First-principles data

1. a-SiO₂ slab with 4.1 surface OH per nm², H2O adsorbed on a full inhibitor layer of ethanol (bound by EtOH + OH* → C2H5O* + H2O; 3.4 per nm²), 1.45 nm² supercell, gas pressure 10 Pa: transition-state theory on ωB97M-V//r2SCAN+rVV10 (remark: r2SCAN+rVV10 missed its lab check on layers' densities and losses; one patch of a glass that a learned potential made; the slab has a lower form) log10 of the equilibrium fractional coverage by the intact molecule at 250 °C, ignoring reactions -7.5
2. a-InGaZnO₄ (cooling rate 270 K/ps), Ga atom (bonded to 4 O; 3.48 Å from the defect) at interstitial H (charge -1; as H on metal; nearest metals Ga at 1.5 Å, Zn at 2.5 Å, In at 2.6 Å, Zn at 2.9 Å and In at 3.3 Å): HSE06 on r2SCAN geometries (remark: such values missed their lab check; a learned potential made the glass; usually not the lowest form at this charge) ⁷¹Ga QCC (C_Q) -16.2 MHz